Calculated properties

crystal  case  method  remark  vertical level above valence band of 4H-SiC (charge -1 to 0) [eV]  relaxation energy after the vertical transition (charge -1 to 0) [eV]  mass-weighted displacement ΔQ between the charge states (0/-1) [amu^½ Å]
substitutional C on the Si site near the SiO2/4H-SiC(1-100) interface  0.3 Å into the 4H-SiC from interface 2, at a site bonded to 3 C + 1 O  HSE06 hybrid DFT  one site in one model; one charge is only metastable; this method missed its lab check; includes rebonding  1.76  1.83  6.8